Simulation summary

MgCd3Zn2Te6 (Cm, No. 8) by r²SCANh => theoretical band gap 2.0 eV
rhombohedral BiFeO3 (R3c), Ta substituting for Bi, 1 in 8 by r2SCAN (remark: doubtful) => lattice constant c 13.95 Å
NaCl-type scandium monoselenide by HSE06 => density of states within about 0.4 eV of the Fermi level 0.518 states/eV per atom
tin sesquiselenide (R-3c, No. 167), (0001) facet, 6.5-Å-thick slab by r²SCAN+D3(BJ) (remark: doubtful: it includes the strain energy of another functional's geometry) => surface energy 0.2 J/m2